When the bond scission of adsorbed CHCHCH that gives CHCHC* and H* on rhodium (100) is calculated with harmonic transition-state theory on rev-vdW-DF2 (remark: this method missed its lab check on barriers), the decadic logarithm of the forward rate coefficient in s⁻¹ at 200 °C is 5.2, the decadic logarithm of the forward rate coefficient in s⁻¹ at 300 °C is 6.6, the decadic logarithm of the forward rate coefficient in s⁻¹ at 400 °C is 7.6 and the log10 of the reverse rate coefficient in s⁻¹ per surface site at 300 °C, for unit coverages of the reacting species is 7.4.